Simulation summary

Q: What does r2SCAN+rVV10 give for the reaction HfCl4 → HfCl3* + Cl* at a full inhibitor layer of hexafluoroacetylacetone (enol) (bound by Hhfac → C5HO2F6* + ½ H2; 2.5 per nm²), less one molecule per cell, on bare Ru(0001) (1.57 nm² cell) (remark: not checked against measurements)?
A: The apparent activation energy relative to the separated reactants is -2.54 eV, the activation barrier relative to the adsorbed state is 0.43 eV, the change in transition-state energy on inhibition, inhibited minus uninhibited, most favourable site on each surface is 0.28 eV and the reaction energy with the products still adsorbed, referenced to the separated reactants is -2.74 eV.

Q: What does r2SCAN+rVV10 give for wurtzite GaN doped with 16.7% Lu on the cation sites ((0001)-oriented film at +3% epitaxial strain, biaxial, one Ga40Lu8N48 special quasirandom structure, uniform switching through the hexagonal layered (h-BN-type) phase)?
A: The transition-state cell volume normalised by the number of cation sites is 23.36 Å3, the c/a (TS) is 1.418 and the computed electronic band gap (at the transition state) is 1.69 eV.

Task: estimate the r²SCAN result for an O atom (bonded to 2 In, 1 Ga and 1 Zn; 3.72 Å from the defect) at interstitial H (charge +1; as a hydroxyl; nearest metals Zn at 2.4 Å, Ga at 2.5 Å, Ga at 2.6 Å, In at 2.8 Å and In at 3.0 Å) in a-InGaZnO4 at a low density of 4.75 g/cm³ (remark: such values missed their lab check; a learned potential made the glass; includes a lasting rearrangement of the glass).
Answer: ¹⁷O QCC (C_Q) -3.07 MHz and quadrupolar asymmetry parameter ηQ 0.66

Task: estimate the ωB97M-V//PBE0-D3(BJ) result for the gas-phase reaction Al(CH3CH(CH2)CH3)2(CH3) → Al(CH3CH(CH2)CH3)(CH3)2 + CH3CHCH2 (remark: not checked against measurements).
Answer: heat of reaction, ΔH, at 298 K 78.8 kJ/mol

Task: estimate the ωB97M-V//PBE0-D3(BJ) result for the gas-phase reaction Cu(dmae) → Cu + dmae (dmae: 2-dimethylaminoethoxo) (remark: not checked against measurements).
Answer: bond dissociation enthalpy at 298 K 302.2 kJ/mol, ΔGr at 298 K and 1 bar 260 kJ/mol, ΔGr at 500 K and 1 bar 231 kJ/mol and ΔGr at 700 K and 1 bar 202 kJ/mol

Task: estimate the HSE result for wurtzite Al0.83Sc0.17N with Y on 16.7% of the cation sites (stress-free, one quasi-random Al32Sc8Y8N48 cell, single domain) (remark: not checked against measurements).
Answer: piezoelectric tensor component e33 2.27 C m⁻², piezoelectric tensor component e31 -0.72 C m⁻², piezoelectric tensor component e15 -0.33 C m⁻² and e31,f -2.02 C m⁻²

Q: What does ωB97M-V/SMD//B3LYP-D4 give for the second transition state in the aqueous cleavage of the Si-Ge bond of Si(OSiH3)2(GeH3)-GeH3 (a cluster model of SiGe under its native oxide) by HF2⁻ (3 further explicit waters, etchant at 1 mol/L, associative path; at this point: Si-Ge breaks)?
A: The Wiberg bond index (WBI) for the Si-Ge bond to the departing group is 0.36, the net atomic charge of the silicon centre from intrinsic atomic orbitals is 1.45 e and the net atomic charge of the leaving Ge from IAO population analysis is -0.24 e.

Task: estimate the harmonic transition-state theory on rev-vdW-DF2 result for the reaction BN* → B* + N* on Al/Ni-terminated NiAl(110) (remark: this method missed its lab check on barriers).
Answer: log10(kf/s⁻¹) at 200 °C -5.7, log10(kf/s⁻¹) at 300 °C -2.5, log10(kf/s⁻¹) at 400 °C -0.1 and log10 kb (s⁻¹ per site, unit coverages) at 300 °C 3.6